Computed values

At the r2SCAN+SOC level, Nb2Zr2Ge3 [C2/m] (biaxially strained by +1.5% in the (001) plane) shows a calculated band gap of 0.00 eV. According to OFR2, ruthenia [P42/mnm] has a reflectance at 589 nm of 44.05 %, a refractive index n (λ = 589 nm) of 0.628, an extinction coefficient at 589 nm of 1.356, a refractive index n (λ = 193 nm) of 2.259 and an extinction coefficient at 193 nm of 1.330. According to PET-MAD-S 1.6 (machine-learned potential), HfSnS2Te2 [Imma] (+2.4% biaxial strain in the (001) plane, other dimensions held) has an E_strain of 8.045 meV atom⁻¹ and a mean biaxial stress (tension positive) of 1.842 GPa. At the PET-MAD-S 1.6 (machine-learned potential) level, Ni4Ru5Nb3 [Pmmm] (biaxially strained by -3% in the (100) plane) shows an E_strain of 27.19 meV atom⁻¹ and a mean biaxial stress (tension positive) of -11.29 GPa. At the DFT-r2SCAN level, Na3AsS4 [Pmn21] shows an average volume per atom of 26.9 Å3/atom. At the TM level, TlRuCrO6 [P-31m] shows a calculated band gap of 0.00 eV. At the DFT-r2SCAN level, Lu4SiSe3 [I4/mmm] (with the lattice vectors of Y4SiSe3) shows a near-Fermi-level density of states (DOS, window half-width ≈ 0.2 eV) of 0.317 states/eV per atom. At the DFT-HSE06 level, GaInPAs [Pmm2] (biaxially strained by +1.6% in the (001) plane) shows an average volume per atom of 24.6 Å3/atom.